{"formula": "amorphous InZnO_x (In/Zn = 1/2)", "case": "Zn atom (bonded to 4 O; 3.13 Å from the defect) at an O vacancy holding one H (charge +1; as H on metal; the missing O was bonded to 4 Zn; nearest metals Zn at 1.8 Å, Zn at 1.8 Å, Zn at 2.0 Å, Zn at 2.4 Å and Zn at 3.1 Å)", "xc": "LAK on r2SCAN geometries", "remark": "such values missed their lab check; a learned potential made the glass", "⁶⁷Zn NMR quadrupolar coupling parameter C_Q [MHz]": 15.0}
{"formula": "amorphous In-Ga-Zn-O (In:Ga:Zn = 1:1:4)", "case": "Zn atom (bonded to 4 O; 3.55 Å from the defect) at an O vacancy with one H 3.6 Å away (charge -1; as H on metal; the missing O was bonded to 2 In and 2 Zn; the metals nearest to the vacant site are In at 1.8 Å, In at 2.1 Å, Zn at 2.3 Å, Zn at 2.4 Å and In at 3.5 Å)", "xc": "HSE06 on r2SCAN geometries", "remark": "such values missed their lab check; a learned potential made the glass; it may ionize in a larger cell; metals trap two of the electrons, and in HSE06 such forms are almost never as stable as charge +1", "⁶⁷Zn NMR quadrupolar coupling parameter C_Q [MHz]": 12.6}
{"formula": "amorphous GaZnO_x (Ga/Zn = 1/5)", "case": "Zn atom (bonded to 4 O at 1.94 to 2.01 Å) (the lower in coupling of 2 such), non-defective cell, melt-quench realization 5", "xc": "r²SCAN", "remark": "such values missed their lab check; a learned potential made the glass", "⁶⁷Zn NMR quadrupolar coupling parameter C_Q [MHz]": 7.2, "quadrupole asymmetry parameter η": 0.82}